gaseous GeHBr, name: bromogermylene by ωB97M-V//ωB97X-D3(BJ) => energy of the relaxed cation relative to the cation at the neutral geometry -0.25 eV, energy of the optimised anion relative to the vertically formed anion -0.17 eV
gaseous ClF, name: chlorine monofluoride by ωB97M-V//ωB97X-D3(BJ) => energy of the relaxed cation relative to the cation at the neutral geometry -0.16 eV, energy of the optimised anion relative to the vertically formed anion -1.95 eV
gaseous Ru(CO)3(py), name: tricarbonyl(pyridine)ruthenium by ωB97M-V//ωB97X-D3(BJ) => energy of the relaxed cation relative to the cation at the neutral geometry -1.03 eV, energy of the optimised anion relative to the vertically formed anion -0.26 eV
gaseous GeH3(OtBu), name: (tert-butoxy)germane by ωB97M-V//ωB97X-D3(BJ) => energy of the relaxed cation relative to the cation at the neutral geometry -0.53 eV
gaseous Si(GeH3)(OMe)3, name: (germyl)trimethoxysilane by ωB97M-V//ωB97X-D3(BJ) => energy of the relaxed cation relative to the cation at the neutral geometry -1.12 eV
gaseous Sn(tBu), name: (tert-butyl)tin by ωB97M-V//ωB97X-D3(BJ) => energy of the relaxed cation relative to the cation at the neutral geometry -0.09 eV, energy of the optimised anion relative to the vertically formed anion -0.10 eV
gaseous ZrBr4, name: zirconium tetrabromide by ωB97M-V//ωB97X-D3(BJ) => energy of the relaxed cation relative to the cation at the neutral geometry -0.59 eV, energy of the optimised anion relative to the vertically formed anion -0.45 eV
gaseous InMe3(OH2), name: aquatrimethylindium by ωB97M-V//ωB97X-D3(BJ) => energy of the relaxed cation relative to the cation at the neutral geometry -1.19 eV